First-principles data

intermetallic CaLa₆Y (space group P4/mmm) by r2SCAN meta-GGA -> shear modulus 18.1 GPa, Young's modulus 43.3 GPa, Poisson ratio 0.20, density 5.14 g/cm³, hydrostatic bulk modulus 24.1 GPa, universal anisotropy index 0.76
Se1 Ta1 Te1 (space group P2₁/m) by r2SCAN+rVV10 -> shear modulus 23.2 GPa, Young's modulus 56.9 GPa, Poisson ratio 0.22, density 8.58 g/cm³, hydrostatic bulk modulus 28.9 GPa, universal anisotropy index 3.2
platinum telluride (PtTe₂) (space group P6₃mc) by r2SCAN+rVV10 -> shear modulus 22.9 GPa, Young's modulus 59.3 GPa, Poisson ratio 0.29, density 9.45 g/cm³, hydrostatic bulk modulus 37.9 GPa, universal anisotropy index 2.2; vs experimental value: PtTe2 (moncheite, P-3m1): density = 10.16 g/cm³
copper tantalum niobium telluride (Cu₆TaNbTe₈) (space group P4̄m2) by r2SCAN+rVV10 -> shear modulus 25.1 GPa, Young's modulus 61.7 GPa, Poisson ratio 0.23, density 6.77 g/cm³, hydrostatic bulk modulus 38.2 GPa, universal anisotropy index 0.00
intermetallic Nd₄MgRu (space group F4̄3m) by r2SCAN meta-GGA -> shear modulus 21.2 GPa, Young's modulus 55.7 GPa, Poisson ratio 0.32, density 6.65 g/cm³, hydrostatic bulk modulus 50.3 GPa, universal anisotropy index 0.00
intermetallic ScNi (space group Cmcm) by r2SCAN meta-GGA -> shear modulus 30.0 GPa, Young's modulus 82.0 GPa, Poisson ratio 0.37, density 5.28 g/cm³, hydrostatic bulk modulus 98.4 GPa, universal anisotropy index 0.88
indium tantalum telluride (In₂Ta₃Te₆) (space group R32) by r2SCAN+rVV10 -> shear modulus 29.3 GPa, Young's modulus 71.6 GPa, Poisson ratio 0.22, density 8.24 g/cm³, hydrostatic bulk modulus 42.1 GPa, universal anisotropy index 0.36
thallium telluride (Tl₅Te₃) (space group I4/mcm) by r2SCAN+rVV10 -> shear modulus 14.6 GPa, Young's modulus 38.0 GPa, Poisson ratio 0.30, density 9.20 g/cm³, hydrostatic bulk modulus 32.1 GPa, universal anisotropy index 0.72; vs experimental value: density = 9.29 g/cm³ (Cr5B3 type, X-ray density, X-ray diffraction)
B2 Na1 O5 Sc1 (space group P2₁/c) by r2SCAN meta-GGA -> shear modulus 42.5 GPa, Young's modulus 106 GPa, Poisson ratio 0.25, density 2.86 g/cm³, hydrostatic bulk modulus 67.8 GPa, universal anisotropy index 1.1
Y3Ru2Ga (space group P4/mmm) by r2SCAN meta-GGA -> shear modulus 46.0 GPa, Young's modulus 119 GPa, Poisson ratio 0.30, density 7.21 g/cm³, hydrostatic bulk modulus 96.7 GPa, universal anisotropy index 0.06
intermetallic MnCoIrSn (space group F4̄3m) by r2SCAN meta-GGA -> shear modulus 72.8 GPa, Young's modulus 193 GPa, Poisson ratio 0.33, density 12 g/cm³, hydrostatic bulk modulus 184 GPa, universal anisotropy index 1.5
intermetallic CaZnGa₃ (space group I4mm) by r2SCAN meta-GGA -> shear modulus 41.4 GPa, Young's modulus 102 GPa, Poisson ratio 0.23, density 5.47 g/cm³, hydrostatic bulk modulus 63.4 GPa, universal anisotropy index 0.11
zirconium cobalt arsenide (ZrCoAs) (space group Pnma) by r2SCAN meta-GGA -> shear modulus 95.1 GPa, Young's modulus 240 GPa, Poisson ratio 0.26, density 8.27 g/cm³, hydrostatic bulk modulus 168 GPa, universal anisotropy index 0.15
palladium titanium sulfide (PdTi₂S₄) (space group Fd3̄m) by r2SCAN meta-GGA -> shear modulus 29.8 GPa, Young's modulus 81.9 GPa, Poisson ratio 0.37, density 4.25 g/cm³, hydrostatic bulk modulus 107 GPa, universal anisotropy index 0.45
calcium chromium nitride (Ca₄CrN₄) (space group P1̄) by r2SCAN meta-GGA -> shear modulus 46.2 GPa, Young's modulus 120 GPa, Poisson ratio 0.30, density 3.29 g/cm³, hydrostatic bulk modulus 97.0 GPa, universal anisotropy index 1.1
intermetallic ScNbRu₂ (space group Fm3̄m) by r2SCAN meta-GGA -> shear modulus 99.5 GPa, Young's modulus 257 GPa, Poisson ratio 0.29, density 8.87 g/cm³, hydrostatic bulk modulus 208 GPa, universal anisotropy index 0.35
intermetallic Co₃Ni₂Pt₂ (space group C2/m) by r2SCAN meta-GGA -> shear modulus 90.6 GPa, Young's modulus 239 GPa, Poisson ratio 0.32, density 13.3 g/cm³, hydrostatic bulk modulus 220 GPa, universal anisotropy index 1.2
intermetallic Hf₆CoCu (space group I4/mmm) by r2SCAN meta-GGA -> shear modulus 63.7 GPa, Young's modulus 162 GPa, Poisson ratio 0.27, density 12.9 g/cm³, hydrostatic bulk modulus 119 GPa, universal anisotropy index 0.23
B4 F2 Gd4 O11 (space group C2/c) by r2SCAN meta-GGA -> shear modulus 71.9 GPa, Young's modulus 187 GPa, Poisson ratio 0.30, density 6.80 g/cm³, hydrostatic bulk modulus 153 GPa, universal anisotropy index 0.16
yttrium zirconium arsenide (YZr₂As₃) (space group Immm) by r2SCAN meta-GGA -> shear modulus 65.0 GPa, Young's modulus 163 GPa, Poisson ratio 0.25, density 6.37 g/cm³, hydrostatic bulk modulus 110 GPa, universal anisotropy index 1.3
Gd(C₂O₄)Cl·3H₂O (space group P2₁/c) by r2SCAN+rVV10 -> shear modulus 17.6 GPa, Young's modulus 45.7 GPa, Poisson ratio 0.30, density 3.15 g/cm³, hydrostatic bulk modulus 33.2 GPa, universal anisotropy index 1.0
intermetallic Zr₄Co₃Ir (space group Pmmm) by r2SCAN meta-GGA -> shear modulus 64.5 GPa, Young's modulus 169 GPa, Poisson ratio 0.31, density 9.00 g/cm³, hydrostatic bulk modulus 151 GPa, universal anisotropy index 0.05
S1 Se3 Zn4 (space group R3m) by r2SCAN meta-GGA -> shear modulus 31.3 GPa, Young's modulus 81.3 GPa, Poisson ratio 0.30, density 5.02 g/cm³, hydrostatic bulk modulus 68.1 GPa, universal anisotropy index 0.83
thallium bismuth oxide (TlBiO₂) (space group C2/c) by r2SCAN+rVV10 -> shear modulus 14.7 GPa, Young's modulus 37.2 GPa, Poisson ratio 0.27, density 9.05 g/cm³, hydrostatic bulk modulus 20.9 GPa, universal anisotropy index 5.2